First-principles data

Crystal & Symmetry & System & Functional & Remark & Result \\
\hline
Mo-site-doped 2H-MoTe₂ (P63/mmc) with an atomic ratio Ta/(Mo + Ta) of 2% (2.6×10²⁰ cm⁻³) & - & layered bulk, neutral dopants in a periodic supercell, undoped r2SCAN+rVV10 lattice parameters, without SOC & r2SCAN on r2SCAN+rVV10 geometries & not checked against measurements & hole–dopant coupling strength (RMS matrix element × cell volume, Δk = 1.08 Å⁻¹, 0.10 eV from the VBM) 30 eV Å³ \\
amorphous Al2O3 on amorphous InGaZnO4 & - & Al atom (bonded to 3 O at 1.72 to 1.87 Å and 1 N at 1.82 Å; bonded to the added N; 2.0 Å into the amorphous Al2O3 from the interface) at an O vacancy with added N (charge -1; 1.8 Å into the amorphous Al2O3 from the interface) in a stack & HSE06 & one small model of the interface & net charge on Al from ground-state IAO population analysis 1.26 e \\
ligand redistribution In(CH₃)₃(g) + SnCl₄(g) → In(CH₃)₂Cl(g) + Sn(CH₃)Cl₃(g) & - & - & transition-state theory with Eckart tunneling on PW6B95-D3(BJ)//ωB97X-D3(BJ) & not checked against measurements & log10 of the high-pressure-limit rate constant (cm³ molecule⁻¹ s⁻¹) at 100 °C -16.8; log10 of the high-pressure-limit rate constant (cm³ molecule⁻¹ s⁻¹) at 200 °C -16.5; log10 of the high-pressure-limit rate constant (cm³ molecule⁻¹ s⁻¹) at 300 °C -16.2; log10 of the high-pressure-limit rate constant (cm³ molecule⁻¹ s⁻¹) at 400 °C -16.1 \\
(101) surface of α-cristobalite SiO₂ with 4.9 Q³ silanols/nm² & - & band of the Hf-O stretch of O bonded to C and Hf (mixed with the bend of OH bonded to Hf and Si; one mode per cell) at the reacting site after the step O-HfCl3* + MeOH → O-HfCl2(OMe)* + HCl (earlier: HfCl4 binds at O-H and loses Cl as HCl), slab model with a cell area of 1.6 nm² & PBEsol & not checked against measurements; the product may have lower forms; less sure, as it couples to atoms that were held; rough, from few k-points & integrated IR absorption intensity per cell, summed over both in-plane polarisations 95 km/mol \\
interstitial Ir in amorphous Y₂O₃ & - & net charge +2, Fermi energy at midgap, cell average over ground-state sites & r2SCAN & not checked against measurements; a learned potential made the glass; the glass settled further in some cells & dissolution energy relative to bulk Ir 1.99 eV; E_sol vs. isolated Ir atom -5.11 eV \\
Co & Fm-3m & adsorbed atomic C on the (111) surface, unreconstructed, with the B step (close-packed, with a triangular microfacet), on the vicinal (332) surface with terraces 11.3 Å wide, one C per 7.3 Å of step, with C in the terrace's middle, in an hcp hollow, bonded to 3 Co of the terrace & r2SCAN+rVV10 on rescaled PBEsol geometries & - & C magnetic moment 0.2 μB \\
interface-adjacent O vacancy in the SiO₂/4H-SiC(11̄00) heterostructure & - & distance to interface 1 = 2.0 Å, in a-SiO₂, Si coordination number 2 & HISS & one site in one model; shallow levels aren't counted; a nearby site is lower; a lower state of another sort isn't counted & stable charge state across the 4H-SiC band gap 0.00 e \\
N₂O* dissociation to NO* and N* on the PhEt-covered Mo(110) surface (1.7 PhEt/nm²) & - & 1.75 nm² cell, PhEt: ethylbenzene & RPBE//rev-vdW-DF2 & the search may have missed a lower arrangement of the layer; the clean surface's cell may differ in width; the clean surface's value is doubtful & E_TS(covered) − E_TS(clean), both relative to the gas phase 0.06 eV \\
amorphous GaZnO_x (Ga/Zn = 5/1) & - & Ga atom (bonded to 4 O; 2.64 Å from the defect) at an O vacancy (charge +2; the missing O was bonded to 3 Ga and 1 Zn; nearest metals Zn at 2.3 Å, Ga at 2.4 Å, Ga at 2.5 Å, Ga at 2.6 Å and Ga at 3.2 Å) & LAK on r2SCAN geometries & such values missed their lab check; a learned potential made the glass; includes a lasting rearrangement of the glass & nuclear quadrupole coupling constant C_Q of ⁷¹Ga 26.2 MHz \\
hydroxylated m-ZrO₂(1̄11) termination (per nm²: 2.3 terminal OH, 2.3 μ-OH, 2.3 H₂O) & - & surface Zr atom (bonded to 6 O and H; 2.0 Å below the adsorbate-free surface's top heavy atom) beside the adsorbed product of the step O-H* + SiH3(NiPr2) → O-SiH3* + HNiPr2, areal coverage of 0.75 per square nanometer & HSE06 ΔSCF on r2SCAN+rVV10 geometries & its lab check passed, but had no case like this; the product may have lower forms; less sure for a transition metal in a compound & XPS chemical shift of Zr 3d5/2 from the substrate component 0.23 eV \\
bare VN(100) & - & recoil ejection of V from the surface, kick along the outward normal to the V atom, which has 5 V-N bonds to the surface and lies 0.33 Å below the highest atom, 0.67 nm² cell at 0 K, one trajectory after a recoil of 8.125 eV & r2SCAN molecular dynamics & - & potential energy gain after 9.58 fs 0.78 eV; potential energy gain after 20.09 fs 1.75 eV; potential energy gain after 29.65 fs 2.93 eV; potential energy gain after 43.39 fs 4.74 eV; potential energy gain after 60.09 fs 5.77 eV; potential energy gain after 82.55 fs 6.59 eV \\
nitrogen-doped t-Hf₀.₅Zr₀.₅O₂ (P42/nmc), anion-site dopant fraction 3.12%, compensating oxygen-vacancy fraction 1.56% of O sites & - & epitaxial constraint: polar phase (111), biaxial strain 0%, orientation of lowest energy for this phase, 1 SQS, Hf₁₆Zr₁₆O₆₁N₂ & r2SCAN+rVV10 & - & effective coordination number (ECN) of N 3.9; average bond distance of N to its bonded neighbors 2.162 Å \\
atomic O adsorbed on Ru(10-15) precovered with 0.6 cymene per nm² & - & 1.69 nm² cell, cymene: p-cymene & optB88-vdW//rev-vdW-DF2 & the same calculation in rev-vdW-DF2 missed its lab check on clean surfaces; the search may have missed a lower arrangement of the layer; the clean surface's cell may differ in width & adsorption energy difference from the bare surface (positive if weaker) -0.05 eV \\
reaction TaCp2(NH)* → TaCp2N* + H* on N-terminated ε-TaN(10-11) & - & - & r2SCAN+rVV10//rev-vdW-DF2 & this method puts whole depositions too far uphill; an adsorbate's ring lies on the surface, and has nearly left its metal & ΔE of reaction with adsorbates at infinite separation -0.56 eV \\
SiH4 adsorbed on Si-terminated HfSi(210) (axes b < c < a) & - & - & detailed balance with unit sticking on rev-vdW-DF2 & this method missed its lab check on binding energies & lg(k_des/s⁻¹) at T = 200 °C 3.8; lg(k_des/s⁻¹) at T = 300 °C 5.9; lg(k_des/s⁻¹) at T = 400 °C 7.4 \\
reaction Ti(CH3CH(CH3)O)4* → Ti(CH3CH(CH3)O)3(CH3C(CH3)O)* + H* on Si-terminated C54-TiSi2(111) precovered with 3.3 N(CH3)2 per nm² & - & periodic surface cell of 1.82 square nanometres & harmonic transition-state theory on optB88-vdW//rev-vdW-DF2 & the same calculation in rev-vdW-DF2 missed its lab check on clean surfaces' barriers; may be too fast, as any rise to the separated fragments isn't counted & lg(k_fwd/s⁻¹) at 200 °C -3.0; lg(k_fwd/s⁻¹) at 300 °C -0.1; lg(k_fwd/s⁻¹) at 400 °C 2.0; log₁₀ of the reaction probability per gas-surface collision at 300 °C, without blocking by the layer -8.7 \\
ZrCp2Cl2 adsorbed on Si-terminated ZrSi2(021) (axes c < a < b) & - & - & optB88-vdW//rev-vdW-DF2 & the same calculation in rev-vdW-DF2 missed its lab check on binding energies & free energy of adsorption with harmonic vibrational contributions at 200 °C and 10 Pa 0.22 eV; free energy of adsorption with harmonic vibrational contributions at 300 °C and 10 Pa 0.50 eV; free energy of adsorption with harmonic vibrational contributions at 400 °C and 10 Pa 0.78 eV \\
GaN(0001), with NH2 on three in four of the top Ga atoms and NH3 on the rest, after adsorbing 5.7 HF per nm² & - & removal of one surface atom as GaF3(g), 1.05 nm² cell & RPBE//r2SCAN+rVV10 & not checked against measurements; an upper bound; the polar slab has an unscreened field & energy of removal at the most favourable site found, using surface ligands where any are needed 4.65 eV \\
H₂O₂(aq) oxidation of the Si–C bond of the SiC or SiCO cluster model Si(OH)₂F–CH₂SiH₃ & - & 3 more waters included explicitly, 1 mol dm⁻³ etchant, oxidation proceeds stepwise & r2SCAN-D4/SMD//B3LYP-D4 & this method missed its lab check & Gibbs free energy barrier at 25 °C (largest rise from the reactants or any preceding minimum) 90.6 kJ/mol; log10 of the per-bond transition state theory rate in s⁻¹ at 25 °C in 1 M etchant -3.1 \\
monoclinic hafnium(IV) oxide & P2₁/c & F interstitial adjacent to Nb substituting for Hf, charge +1, spin 1/2, about C1 symmetry, nucleus: O with 3 Hf at 2.06 to 2.15 Å and 1 O at 2.23 Å, 2.23 Å from the atom with the most spin & PBEsol on HSE06 geometries & - & isotropic ¹⁷O hyperfine constant A_iso -37.6 MHz; ¹⁷O anisotropic HFCC A_aniso (A∥ = A_iso + 2A_aniso) -37.0 MHz; oxygen-17 quadrupole coupling constant (QCC) -3.26 MHz; spin density integrated over the atom's Voronoi cell 0.231 electrons \\
polar orthorhombic (Pca21) Hf0.5Zr0.5O2 with Sc on 3.12% of the cation sites and H on 1.56% of the anion sites & - & stress-free, one quasi-random Zr16Hf15ScO63H cell, single domain, axis 1 the long one and 3 along the polarization as counted from fluorite & PBEsol & not checked against measurements & C44 84 GPa; C55 87 GPa; C66 124 GPa \\
oxidation of the Si–Si bond in the silicon cluster model SiF₃–SiH₂SiH₃ by aqueous peracetic acid & - & 3 more waters included explicitly, 1 mol dm⁻³ etchant, oxidation proceeds stepwise & ωB97M-V/SMD//B3LYP-D4 & this method missed its lab check; the change with temperature is unreliable & Gibbs free energy barrier at 80 °C (largest rise from the reactants or any preceding minimum) 58.1 kJ/mol; log10 of the per-bond transition state theory rate in s⁻¹ at 80 °C in 1 M etchant 4.3 \\
amorphous InZnO_x (In/Zn = 1/1) & - & O atom (bonded to 2 In and 2 Zn at 1.88 to 2.23 Å), pristine, quenched model 6 & r2SCAN with semicore states & such values missed their lab check; a learned potential made the glass & oxygen-17 quadrupolar coupling C_Q -1.27 MHz \\
SnO₂ in non-crystalline form & - & reaction Sn-O + H2O → Sn-OH + H-O of one molecule with one Sn-O bond, one bond chosen as representative, 2.22 Å long, coordination 7 O at the attacked Sn and 3 Sn at the leaving O, angles to the bond at that O 113° and 139° & r2SCAN on r2SCAN+rVV10 geometries & barely checked against measurements; a learned potential made the glass; other bonds change too; probably about 0.2 eV too low, to judge by coupled cluster on molecules; the search is unsure in glasses with a metal; the attacked bond doesn't fully break & energy barrier relative to the most stable pre-reaction complex at the bond 1.36 eV \\
amorphous InGaO_x (In/Ga = 1/5) & - & O atom (bonded to 1 In and 2 Ga; 3.92 Å from the defect) at an O vacancy (charge +2; the missing O was bonded to 3 Ga; nearest metals Ga at 2.2 Å, Ga at 2.6 Å, Ga at 2.9 Å, Ga at 3.1 Å and Ga at 3.1 Å) & LAK on r2SCAN geometries & such values missed their lab check; a learned potential made the glass & oxygen-17 quadrupolar coupling C_Q 5.94 MHz \\
near-interface O vacancy complexed with 2 H atoms at SiO₂/GaN(11̄00) & - & distance from interface 1 into the amorphous SiO₂: 0.7 Å & HISS & one site in one model; one charge is only metastable; the passivant doesn't stay bonded at the defect; includes a wider rearrangement of the stack; the same calculation in HSE06 missed its lab check & thermodynamic charge transition level ε(+3/+2) referenced to the GaN valence band maximum -1.25 eV \\
non-crystalline In–Ga–Zn oxide with [In]:[Ga]:[Zn] = 1:4:1 & - & O atom (bonded to 2 In and 1 Ga; 3.32 Å from the defect) at an O vacancy (charge 0; the missing O was bonded to 1 In and 2 Ga; nearest metals In at 1.2 Å, Ga at 1.6 Å, Ga at 3.2 Å, Ga at 3.3 Å and Ga at 3.4 Å) & LAK on r2SCAN geometries & such values missed their lab check; a learned potential made the glass; includes a lasting rearrangement of the glass & oxygen-17 quadrupolar coupling C_Q 4.40 MHz \\
gaseous Pt(CO)2(PH3) & - & name: dicarbonyl(phosphine)platinum & G0W0@ωB97X-D3(BJ)//ωB97X-D3(BJ) & not checked against measurements & electron binding energy of occupied level 7, numbered downward from the highest with degenerate levels taken together 14.6 eV; electron binding energy of occupied level 8, numbered downward from the highest with degenerate levels taken together 15.5 eV; electron binding energy of occupied level 9, numbered downward from the highest with degenerate levels taken together 15.7 eV; electron binding energy of occupied level 10, numbered downward from the highest with degenerate levels taken together 16.5 eV; electron binding energy of occupied level 11, numbered downward from the highest with degenerate levels taken together 18.7 eV; electron binding energy of occupied level 12, numbered downward from the highest with degenerate levels taken together 19.0 eV \\
aqueous half-reaction [WO₂F₄]²⁻ + H⁺ + e⁻ ⇌ [WOF₄(OH)]²⁻ & - & - & ωB97M-V/SMD//B3LYP-D4 with no outer waters & this method missed its lab check; the method's mean absolute error on like measurements is 0.49 V & standard electrode potential vs SHE -0.42 V \\
the aqueous oxidation of the Ge-Sn bond of GeF3-SnH3 (a cluster model of GeSn) by HO2⁻ & - & 3 further explicit waters, etchant at 1 mol/L, multistep oxidation & ωB97M-V/C-PCM//B3LYP-D4 & this method missed its lab check; probably too high, as this functional overestimates saddles with a long O-O bond & Gibbs energy of the fifth transition state relative to the separated reactants (Ge-O forms, O-O breaks and H transfer, 25 °C) 10.8 kJ/mol \\
interstitial H in amorphous In-Sn oxide (In:Sn = 9:1) & - & charge -1, with H bonded to In at 1.82 Å, In at 1.91 Å, and 2.66 Å from the nearest O & r2SCAN & a learned potential made the glass; this method's wavenumbers just missed their lab check & highest harmonic wavenumber of H 1709 cm^-1; net Bader charge of H -0.44 e \\
the gas-phase dissociative ionization e⁻ + TaF4(NH2) → TaF3(NH2)⁺ + F + 2 e⁻ & - & - & CCSD(T)//ωB97X-D3(BJ) & not checked against measurements & thermochemical threshold at 0 K 13.06 eV \\